Relaxed structures from a DFT study of SiMe3Cl adsorbed on bare monoclinic ZrO2(001)

They can include metastable forms and reference structures, such as a clean host or a free molecule. Learned potentials proposed many of the starting structures, and made any amorphous part.

A slab (C3ClH9O64SiZr32), relaxed in r2SCAN+rVV10 with the first 24 atoms held:
110
Lattice="10.2553 0 0 0 10.4642 0 0 0 31" pbc="T T F"
O 4.068 3.734 5
O 9.196 3.734 5
O 4.068 8.966 5
O 9.196 8.966 5
O 1.314 1.067 5.239
O 6.441 1.067 5.239
O 1.314 6.299 5.239
O 6.441 6.299 5.239
Zr 2.827 5.001 5.897
Zr 7.954 5.001 5.897
Zr 2.827 10.233 5.897
Zr 7.954 10.233 5.897
Zr 0.121 2.426 6.085
Zr 5.249 2.426 6.085
Zr 0.121 7.658 6.085
Zr 5.249 7.658 6.085
O 1.55 3.726 6.686
O 6.678 3.726 6.686
O 1.55 8.959 6.686
O 6.678 8.959 6.686
O 3.697 1.302 6.989
O 8.825 1.302 6.989
O 3.697 6.534 6.989
O 8.825 6.534 6.989
O 3.952 3.999 7.616
O 9.083 3.979 7.603
O 3.956 9.219 7.624
O 9.09 9.227 7.57
O 0.927 1.587 7.973
O 6.055 1.575 7.989
O 0.937 6.807 7.954
O 6.056 6.809 7.972
Zr 2.493 2.833 8.502
Zr 7.621 2.839 8.51
Zr 2.499 8.054 8.507
Zr 7.638 8.058 8.474
Zr 4.816 0.221 8.836
Zr 9.926 0.233 8.798
Zr 9.966 5.442 8.8
Zr 4.798 5.48 8.82
O 6.348 4.189 9.342
O 1.258 9.445 9.31
O 1.24 4.153 9.363
O 6.338 9.367 9.366
O 3.263 6.541 9.718
O 8.416 6.536 9.705
O 3.261 1.323 9.751
O 8.37 1.304 9.75
O 8.773 9.115 10.108
O 3.615 3.891 10.249
O 8.725 3.86 10.225
O 3.642 9.133 10.277
O 0.573 6.275 10.586
O 0.494 1.038 10.665
O 5.625 1.026 10.694
O 5.666 6.312 10.694
Zr 7.215 4.979 11.139
Zr 2.075 10.238 11.131
Zr 7.249 10.196 11.144
Zr 2.098 5.027 11.179
Zr 9.571 7.652 11.384
Zr 9.46 2.347 11.543
Zr 4.388 2.411 11.48
Zr 4.499 7.71 11.563
O 0.948 8.806 11.913
O 5.894 3.679 12.005
O 0.677 3.788 12.056
O 6.011 8.97 12.165
O 8.091 6.49 12.313
O 7.936 1.205 12.418
O 2.806 1.336 12.397
O 3.014 6.53 12.353
O 8.547 9.101 12.675
O 8.257 3.912 12.899
O 3.11 3.993 12.96
O 3.195 9.256 13.054
O 0.25 6.739 13.214
O 0.06 1.572 13.348
O 5.214 1.539 13.425
O 5.343 6.929 13.491
Zr 7.179 7.873 13.813
Zr 1.477 2.888 13.854
Zr 6.698 2.878 13.918
Zr 1.616 8.069 13.867
Zr 9.322 5.335 13.96
Zr 3.712 0.491 14.083
Zr 4.036 5.537 14.069
Zr 8.927 0.13 14.182
O 0.423 9.439 14.651
O 5.478 4.223 14.762
O 0.435 4.195 14.871
O 7.928 1.761 14.994
O 8.086 6.448 14.952
O 2.733 6.716 14.979
O 7.475 9.409 14.986
O 2.6 1.693 15.074
Cl 4.286 9.246 16.064
H 6.351 1.487 16.519
H 4.66 2.075 16.677
C 5.482 1.559 17.182
H 7.153 9.233 17.522
Si 5.009 10.354 17.795
H 5.777 2.187 18.029
C 6.438 9.323 18.344
H 2.701 0.408 18.457
H 6.126 8.322 18.645
C 3.539 10.349 18.921
H 3.221 9.334 19.163
H 6.939 9.795 19.193
H 3.784 0.398 19.855

A slab (C3ClH9O64SiZr32), relaxed in r2SCAN+rVV10 with the first 24 atoms held:
110
Lattice="10.2553 0 0 0 10.4642 0 0 0 31" pbc="T T F"
O 4.068 3.734 5
O 9.196 3.734 5
O 4.068 8.966 5
O 9.196 8.966 5
O 1.314 1.067 5.239
O 6.441 1.067 5.239
O 1.314 6.299 5.239
O 6.441 6.299 5.239
Zr 2.827 5.001 5.897
Zr 7.954 5.001 5.897
Zr 2.827 10.233 5.897
Zr 7.954 10.233 5.897
Zr 0.121 2.426 6.085
Zr 5.249 2.426 6.085
Zr 0.121 7.658 6.085
Zr 5.249 7.658 6.085
O 1.55 3.726 6.686
O 6.678 3.726 6.686
O 1.55 8.959 6.686
O 6.678 8.959 6.686
O 3.697 1.302 6.989
O 8.825 1.302 6.989
O 3.697 6.534 6.989
O 8.825 6.534 6.989
O 3.952 3.999 7.616
O 9.083 3.979 7.604
O 3.956 9.219 7.623
O 9.09 9.227 7.57
O 0.927 1.587 7.973
O 6.056 1.575 7.989
O 0.937 6.807 7.954
O 6.056 6.809 7.973
Zr 2.493 2.833 8.502
Zr 7.621 2.839 8.51
Zr 2.5 8.054 8.506
Zr 7.638 8.057 8.474
Zr 4.817 0.221 8.836
Zr 9.925 0.234 8.798
Zr 9.966 5.441 8.8
Zr 4.799 5.48 8.82
O 6.348 4.188 9.343
O 1.257 9.444 9.309
O 1.24 4.153 9.364
O 6.339 9.367 9.366
O 3.263 6.542 9.718
O 8.417 6.536 9.704
O 3.262 1.323 9.75
O 8.369 1.304 9.751
O 8.774 9.115 10.107
O 3.615 3.891 10.249
O 8.725 3.859 10.226
O 3.642 9.133 10.276
O 0.575 6.276 10.586
O 0.493 1.039 10.665
O 5.625 1.025 10.694
O 5.667 6.311 10.695
Zr 7.215 4.978 11.14
Zr 2.074 10.238 11.127
Zr 7.25 10.194 11.144
Zr 2.098 5.027 11.18
Zr 9.573 7.652 11.385
Zr 9.459 2.345 11.545
Zr 4.391 2.412 11.48
Zr 4.499 7.709 11.562
O 0.95 8.808 11.916
O 5.894 3.68 12.007
O 0.675 3.789 12.057
O 6.013 8.967 12.162
O 8.096 6.487 12.311
O 7.934 1.204 12.421
O 2.805 1.337 12.394
O 3.015 6.528 12.354
O 8.55 9.099 12.675
O 8.257 3.91 12.902
O 3.109 3.992 12.96
O 3.2 9.253 13.054
O 0.254 6.74 13.216
O 0.058 1.571 13.349
O 5.214 1.539 13.423
O 5.342 6.931 13.494
Zr 7.181 7.87 13.812
Zr 1.476 2.887 13.851
Zr 6.7 2.875 13.922
Zr 1.617 8.072 13.871
Zr 9.326 5.333 13.957
Zr 3.712 0.489 14.075
Zr 4.035 5.538 14.07
Zr 8.92 0.129 14.187
O 0.421 9.44 14.655
O 5.473 4.22 14.764
O 0.439 4.194 14.872
O 8.09 6.444 14.95
O 7.925 1.76 14.999
O 2.737 6.72 14.983
O 7.461 9.412 14.975
O 2.601 1.691 15.074
Cl 4.223 9.318 16.127
H 4.806 2.262 16.523
H 6.341 1.355 16.659
C 5.425 1.647 17.183
H 2.233 1.026 17.609
Si 4.514 0.182 17.829
H 5.719 2.288 18.019
C 2.794 0.534 18.405
H 6.467 9.311 18.48
H 2.27 10.086 18.693
C 5.526 9.587 18.96
H 4.997 8.674 19.236
H 2.819 1.204 19.27
H 5.758 10.136 19.876

A slab (C3ClH9O64SiZr32), relaxed in r2SCAN+rVV10 with the first 24 atoms held:
110
Lattice="10.2553 0 0 0 10.4642 0 0 0 31" pbc="T T F"
O 4.068 3.734 5
O 9.196 3.734 5
O 4.068 8.966 5
O 9.196 8.966 5
O 1.314 1.067 5.239
O 6.441 1.067 5.239
O 1.314 6.299 5.239
O 6.441 6.299 5.239
Zr 2.827 5.001 5.897
Zr 7.954 5.001 5.897
Zr 2.827 10.233 5.897
Zr 7.954 10.233 5.897
Zr 0.121 2.426 6.085
Zr 5.249 2.426 6.085
Zr 0.121 7.658 6.085
Zr 5.249 7.658 6.085
O 1.55 3.726 6.686
O 6.678 3.726 6.686
O 1.55 8.959 6.686
O 6.678 8.959 6.686
O 3.697 1.302 6.989
O 8.825 1.302 6.989
O 3.697 6.534 6.989
O 8.825 6.534 6.989
O 3.96 3.993 7.583
O 9.085 3.988 7.608
O 3.957 9.214 7.601
O 9.081 9.229 7.614
O 0.927 1.578 7.978
O 6.062 1.574 7.955
O 0.928 6.808 7.988
O 6.057 6.816 7.972
Zr 2.511 2.823 8.485
Zr 7.629 2.822 8.498
Zr 2.495 8.068 8.501
Zr 7.622 8.065 8.504
Zr 4.829 0.217 8.803
Zr 9.929 0.242 8.82
Zr 9.943 5.449 8.827
Zr 4.806 5.463 8.806
O 6.376 4.194 9.318
O 1.223 9.418 9.344
O 1.215 4.136 9.365
O 6.365 9.391 9.36
O 3.284 1.306 9.712
O 8.384 1.3 9.714
O 3.248 6.545 9.741
O 8.391 6.547 9.749
O 3.642 3.888 10.148
O 8.774 3.887 10.226
O 3.598 9.102 10.216
O 8.745 9.11 10.24
O 5.695 1.052 10.598
O 0.527 1.062 10.705
O 0.492 6.242 10.696
O 5.629 6.275 10.663
Zr 2.103 4.962 11.15
Zr 7.222 4.994 11.136
Zr 2.074 10.198 11.143
Zr 7.236 10.266 11.164
Zr 4.47 2.432 11.418
Zr 9.601 2.488 11.542
Zr 4.346 7.598 11.507
Zr 9.499 7.622 11.493
O 6.052 3.598 11.943
O 0.773 8.879 12.006
O 5.801 9.045 12.05
O 0.885 3.709 12.16
O 2.95 1.27 12.324
O 8.143 1.301 12.345
O 2.847 6.439 12.392
O 7.914 6.569 12.396
O 3.368 3.871 12.754
O 8.325 4.037 12.904
O 3.137 9.144 12.898
O 8.256 9.205 12.916
O 5.387 1.543 13.259
O 5.213 6.796 13.329
O 0.094 6.716 13.436
O 0.222 1.674 13.491
Zr 2.022 2.564 13.785
Zr 6.623 8.144 13.844
Zr 6.843 2.839 13.907
Zr 1.59 8.05 13.909
Zr 4.215 0.106 13.957
Zr 9.19 0.232 14.053
Zr 3.917 5.403 14.114
Zr 8.809 5.699 14.126
O 5.554 4.203 14.608
O 0.397 9.399 14.75
O 2.95 1.225 14.949
O 7.802 1.264 14.931
O 5.522 9.4 14.87
O 2.837 6.912 14.974
O 7.752 7.014 15.043
O 2.289 4.15 15.117
Cl 8.638 3.971 15.892
H 0.438 6.141 16.252
Si 2.115 4.366 16.785
H 0.519 2.484 17.061
H 4.213 5.696 17.103
C 0.964 5.799 17.148
H 4.537 3.956 17.216
H 2.187 1.956 17.336
C 1.48 2.771 17.497
C 3.815 4.739 17.455
H 1.53 6.659 17.509
H 0.203 5.537 17.885
H 3.758 4.82 18.545
H 1.319 2.881 18.573

A slab (C3ClH9O64SiZr32), relaxed in r2SCAN+rVV10 with the first 24 atoms held:
110
Lattice="10.2553 0 0 0 10.4642 0 0 0 31" pbc="T T F"
O 4.068 3.734 5
O 9.196 3.734 5
O 4.068 8.966 5
O 9.196 8.966 5
O 1.314 1.067 5.239
O 6.441 1.067 5.239
O 1.314 6.299 5.239
O 6.441 6.299 5.239
Zr 2.827 5.001 5.897
Zr 7.954 5.001 5.897
Zr 2.827 10.233 5.897
Zr 7.954 10.233 5.897
Zr 0.121 2.426 6.085
Zr 5.249 2.426 6.085
Zr 0.121 7.658 6.085
Zr 5.249 7.658 6.085
O 1.55 3.726 6.686
O 6.678 3.726 6.686
O 1.55 8.959 6.686
O 6.678 8.959 6.686
O 3.697 1.302 6.989
O 8.825 1.302 6.989
O 3.697 6.534 6.989
O 8.825 6.534 6.989
O 3.96 3.993 7.583
O 9.085 3.988 7.608
O 3.957 9.214 7.601
O 9.081 9.229 7.614
O 0.927 1.578 7.978
O 6.062 1.574 7.955
O 0.928 6.808 7.988
O 6.057 6.816 7.972
Zr 2.511 2.823 8.485
Zr 7.629 2.822 8.498
Zr 2.495 8.068 8.501
Zr 7.622 8.065 8.504
Zr 4.829 0.217 8.803
Zr 9.929 0.242 8.82
Zr 9.943 5.449 8.827
Zr 4.806 5.463 8.806
O 6.376 4.194 9.318
O 1.223 9.418 9.344
O 1.215 4.136 9.365
O 6.365 9.391 9.36
O 3.284 1.306 9.712
O 8.384 1.3 9.714
O 3.248 6.545 9.741
O 8.391 6.547 9.749
O 3.642 3.888 10.148
O 8.774 3.887 10.226
O 3.598 9.102 10.216
O 8.745 9.11 10.24
O 5.695 1.052 10.598
O 0.527 1.062 10.704
O 0.492 6.243 10.696
O 5.629 6.275 10.663
Zr 7.222 4.994 11.135
Zr 2.074 10.198 11.143
Zr 2.103 4.962 11.15
Zr 7.236 10.266 11.164
Zr 4.47 2.432 11.418
Zr 9.601 2.488 11.542
Zr 4.346 7.598 11.507
Zr 9.499 7.623 11.493
O 6.053 3.598 11.943
O 0.773 8.878 12.006
O 5.801 9.045 12.05
O 0.885 3.709 12.16
O 2.95 1.27 12.324
O 8.143 1.302 12.345
O 2.847 6.439 12.392
O 7.914 6.569 12.396
O 3.368 3.871 12.755
O 8.325 4.037 12.904
O 3.137 9.144 12.898
O 8.256 9.205 12.916
O 5.387 1.543 13.259
O 5.213 6.797 13.329
O 0.095 6.716 13.436
O 0.223 1.673 13.491
Zr 2.022 2.564 13.786
Zr 6.624 8.145 13.844
Zr 6.843 2.839 13.907
Zr 1.59 8.049 13.909
Zr 4.215 0.106 13.957
Zr 9.191 0.232 14.053
Zr 3.917 5.403 14.114
Zr 8.809 5.699 14.126
O 5.556 4.203 14.608
O 0.397 9.399 14.75
O 2.95 1.225 14.948
O 7.803 1.266 14.931
O 5.523 9.401 14.87
O 2.838 6.912 14.974
O 7.752 7.014 15.042
O 2.289 4.15 15.117
Cl 8.643 3.974 15.892
H 0.431 6.133 16.275
Si 2.12 4.36 16.787
H 0.514 2.485 17.059
H 4.231 5.672 17.098
H 4.539 3.93 17.216
C 0.98 5.8 17.16
H 2.18 1.948 17.329
C 1.477 2.766 17.494
C 3.824 4.72 17.454
H 1.557 6.662 17.499
H 0.238 5.545 17.918
H 3.769 4.806 18.543
H 1.319 2.873 18.571

A slab (C3ClH9O64SiZr32), relaxed in r2SCAN+rVV10 with the first 24 atoms held:
110
Lattice="10.2553 0 0 0 10.4642 0 0 0 31" pbc="T T F"
O 4.068 3.734 5
O 9.196 3.734 5
O 4.068 8.966 5
O 9.196 8.966 5
O 1.314 1.067 5.239
O 6.441 1.067 5.239
O 1.314 6.299 5.239
O 6.441 6.299 5.239
Zr 2.827 5.001 5.897
Zr 7.954 5.001 5.897
Zr 2.827 10.233 5.897
Zr 7.954 10.233 5.897
Zr 0.121 2.426 6.085
Zr 5.249 2.426 6.085
Zr 0.121 7.658 6.085
Zr 5.249 7.658 6.085
O 1.55 3.726 6.686
O 6.678 3.726 6.686
O 1.55 8.959 6.686
O 6.678 8.959 6.686
O 3.697 1.302 6.989
O 8.825 1.302 6.989
O 3.697 6.534 6.989
O 8.825 6.534 6.989
O 3.95 3.992 7.617
O 9.087 3.987 7.599
O 3.956 9.223 7.601
O 9.086 9.224 7.6
O 0.933 1.575 7.971
O 6.055 1.578 7.984
O 0.937 6.804 7.955
O 6.057 6.81 7.972
Zr 2.491 2.833 8.511
Zr 7.628 2.831 8.492
Zr 2.498 8.059 8.493
Zr 7.635 8.055 8.496
Zr 4.814 0.22 8.821
Zr 9.935 0.232 8.816
Zr 4.809 5.468 8.815
Zr 9.948 5.46 8.803
O 6.355 4.173 9.336
O 1.224 9.398 9.346
O 6.356 9.39 9.347
O 1.23 4.165 9.358
O 8.385 1.319 9.737
O 3.269 6.543 9.717
O 8.409 6.538 9.707
O 3.261 1.31 9.754
O 8.735 3.876 10.209
O 3.634 9.116 10.197
O 8.763 9.124 10.203
O 3.61 3.869 10.251
O 0.568 6.308 10.614
O 5.617 1.001 10.697
O 0.521 1.068 10.652
O 5.658 6.275 10.673
Zr 7.206 4.966 11.13
Zr 2.106 10.234 11.134
Zr 2.095 5.013 11.166
Zr 7.207 10.182 11.168
Zr 4.383 2.379 11.516
Zr 9.476 2.377 11.488
Zr 4.423 7.674 11.494
Zr 9.629 7.686 11.465
O 5.915 3.651 12.003
O 0.873 8.932 12.034
O 0.683 3.8 12.062
O 6.001 8.859 12.074
O 2.994 6.487 12.34
O 8.096 6.494 12.307
O 7.991 1.216 12.375
O 2.818 1.297 12.422
O 3.221 9.236 12.847
O 3.134 3.946 12.934
O 8.279 3.927 12.908
O 8.412 9.11 12.872
O 0.106 1.547 13.309
O 0.263 6.817 13.304
O 5.237 1.522 13.419
O 5.333 6.815 13.402
Zr 7.09 7.704 13.728
Zr 1.555 2.856 13.848
Zr 6.694 2.861 13.917
Zr 9.389 5.337 13.966
Zr 1.701 8.192 13.994
Zr 9.051 0.263 14.1
Zr 3.758 0.356 14.145
Zr 4.002 5.474 14.065
O 0.28 9.459 14.701
O 5.487 4.199 14.756
O 0.464 4.155 14.85
O 8.08 6.467 14.931
O 2.664 6.584 14.948
O 2.685 1.709 15.029
O 7.962 1.715 14.985
Cl 6.392 9.573 15.281
O 3.065 9.308 15.419
H 5.18 7.678 17.015
Si 3.124 9.095 17.084
H 3.725 6.713 17.323
H 0.98 7.857 17.275
H 4.803 0.444 17.449
C 4.223 7.658 17.539
H 0.725 9.592 17.47
H 3.15 1.064 17.577
C 1.401 8.77 17.706
C 3.795 0.214 17.808
H 4.44 7.688 18.61
H 1.419 8.636 18.791
H 3.865 0.127 18.896
